| Crystal | Case | Functional | Remark | Result |
|---|---|---|---|---|
| amorphous HfO2 with 6.7 OH per nm² | reaction [C4H9S]* + HfCl4 → Cl* + [C4H9S]HfCl3 at a full inhibitor layer of butanethiol (bound by BuSH + OH* → C4H9S* + H2O; 3.3 per nm²), less one molecule per cell,, 1.19 nm² cell | rev-vdW-DF2//r²SCAN+rVV10 | not checked against measurements; from a constrained structure, not a true saddle; one patch of a glass that a learned potential made; the constraint may raise the top | transition-state energy relative to the separated reactants -0.75 eV; activation energy E_a referenced to the adsorbed state 0.76 eV |
| dissociation of adsorbed P2 into 2 adsorbed P atoms on Al/Co-terminated CoAl(110) | - | harmonic transition-state theory on rev-vdW-DF2 | this method missed its lab check on barriers; the saddle has no imaginary mode on a rigid slab | log10 of the forward rate coefficient in s⁻¹ at 200 °C 10.9; log10 of the forward rate coefficient in s⁻¹ at 300 °C 11.2; log10 of the forward rate coefficient in s⁻¹ at 400 °C 11.4; log10 of the reverse reaction rate per site in s⁻¹ at unit coverages and 300 °C 4.6 |
| Ru(dmbd)(CO)3 adsorbed on Ru(10-11) | dmbd: 2,3-dimethylbutadiene | rev-vdW-DF2 | this method missed its lab check on binding energies; some starts fell apart, so it may be short-lived | ΔG_ads (harmonic approximation, 200 °C, 10 Pa) -2.92 eV; ΔG_ads (harmonic approximation, 300 °C, 10 Pa) -2.59 eV; ΔG_ads (harmonic approximation, 400 °C, 10 Pa) -2.25 eV |
| Co at the Σ11 [1-10] symmetric tilt grain boundary with (113) boundary plane in fcc Cu | substitutional solute on the Cu site, 3.14 atoms nm⁻² | LDA + Landauer transport | the same calculation in r2SCAN missed its lab check on pure metals' clean boundaries; the solute hardly binds there; the solute's site lies off the boundary plane; the functionals differ widely on the added resistance; what a magnetic solute adds depends strongly on the functional; may not be converged | change in specific resistance relative to the clean grain boundary 0.257 fΩ m²; AR 0.321 fΩ m²; average reflection probability R 26.7 %; ballistic Landauer conductance per unit area 0.8333 ×10¹⁵ S/m² |
| the reaction SiF3CH3* → SiF2CH3* + F* on Si-terminated MnP-type RhSi(011) (axes b < a < c) | - | rev-vdW-DF2 | - | Si-F bond length in the transition state (breaking bond) 1.78 angstrom; ν‡ (magnitude of the imaginary frequency, fixed slab) 155 cm-1; net atomic Bader charges summed over the adsorbate in the transition state -0.30 e; zero-point energy correction to the forward activation energy -0.02 eV |
| Be-alloyed rock-salt MgO containing 1 Be in place of Mg per 16 formula units | (001) film clamped to the lattice of VN, space group Cm, pseudocubic axes a ≤ b | r²SCAN+rVV10 | not checked against measurements; includes local shifts around the defects | polar displacement parallel to a averaged over magnesium sites 0.012 angstrom; polar displacement parallel to b averaged over magnesium sites 0.012 angstrom; mean polar off-centring of magnesium along the c axis 0.020 angstrom; point-charge polarization with formal ionic charges 10.1 μC/cm2 |
| a-In-Zn-O (cation ratio In:Zn = 1:5) | In atom (with a share of the trapped electrons; neighbours O at 2.13, 2.14, 2.14 and 2.21 Å; nearest metal Zn at 2.66 Å; 2.18 Å from the defect) at an O vacancy (charge 0; the missing O was bonded to 1 In and 3 Zn; nearest metals Zn at 1.6 Å, Zn at 1.7 Å, In at 2.2 Å, Zn at 2.6 Å and Zn at 3.1 Å) | HSE06 on r²SCAN geometries | such values missed their lab check, which had only other elements; a learned potential made the glass; the sign means little, as η is near 1 | ¹¹⁵In NMR quadrupolar coupling parameter C_Q 135 MHz; electric field gradient asymmetry parameter 0.98 |
| tellurium-doped ZrO2 in the polar Pca2_1 phase, Te on 12.5% of cation sites | fully relaxed, one Zr28Te4O64 SQS, lowest unconstrained polarization switching pathway found for 32 f.u. | r²SCAN+rVV10 | not checked against measurements | transition-state energy for polarization switching, relative to the initial polar state 54.9 meV per formula unit |
| InGaZnO4 in the amorphous phase | O atom (bonded to 1 In and 2 Ga; 2.81 Å from the defect) at an O vacancy (charge +2; the missing O was bonded to 1 In, 2 Ga and 1 Zn; nearest metals In at 2.3 Å, Zn at 2.3 Å, Ga at 2.4 Å, Ga at 2.7 Å and Ga at 2.9 Å) | HSE06 on r²SCAN geometries | such values missed their lab check; a learned potential made the glass; includes a lasting rearrangement of the glass | ¹⁷O QCC (C_Q) 5.25 MHz |
| hydroxylated (110) face of rutile SnO2 with 4.7 terminal OH and 4.7 bridging OH per nm² | reaction O-H* + GaEt3 → O-GaEt2* + C2H6 (first ligand exchange), cell cross-section 1.29 nm² parallel to the surface | RPBE//r²SCAN+rVV10 | not checked against measurements; sensitive to the slab's thickness | precursor-state adsorption energy before reaction (negative = bound) 0.40 eV |
| SiHI3 on the Si-terminated (110) surface of Mo5Si3 | - | r²SCAN+rVV10//rev-vdW-DF2 | the same calculation in rev-vdW-DF2 missed its lab check on binding energies | ΔG_ads (harmonic approximation, 200 °C, 10 Pa) 0.44 eV; ΔG_ads (harmonic approximation, 300 °C, 10 Pa) 0.71 eV; ΔG_ads (harmonic approximation, 400 °C, 10 Pa) 0.98 eV |
| Ge-I | silicon interstitial defect (Si_i) | HSE06 hybrid DFT | - | Si–Ge nearest-neighbour bond length for charge 0 2.37 angstrom |